Simulation summary

Within r2SCAN, an O atom (neighbours Ga at 1.80 Å (which has 4 O), Zn at 1.93 Å (4 O), Zn at 1.93 Å (4 O); 2.57 Å from the defect) at an O vacancy holding one H (charge +1; as H on metal; the missing O was bonded to 1 Ga and 2 Zn; nearest metals Ga at 1.6 Å, Zn at 2.0 Å, Zn at 2.1 Å, Zn at 3.4 Å and Ga at 3.6 Å) in amorphous InGaZnO4 of low density (5.24 g/cm³) (remark: not checked against measurements; a learned potential made the glass; without the cell's charged background, about 0.2 eV higher per unit of positive charge; with the core hole its sign may differ) is found to have an initial-state oxygen 1s core-electron binding energy minus its mean value in the film without defects of 0.09 eV and a ΔEB(O 1s, initial state) with respect to the same site in the defect-free cell of 0.45 eV.